First-principles data

* orthorhombic CdBe4S2Se3 [Imm2], +3% strain along [010], no Poisson relaxation: r2SCAN minimum optical phonon frequency ω_min at the Γ point (imaginary modes negative) 51.97 cm⁻¹, direction-averaged optical dielectric constant 5.585, long-wavelength index of refraction (isotropic average) 2.363
* BeZnI3Br [P1]: r2SCAN+D3(BJ) minimum optical phonon frequency ω_min at the Γ point (imaginary modes negative) 41.27 cm⁻¹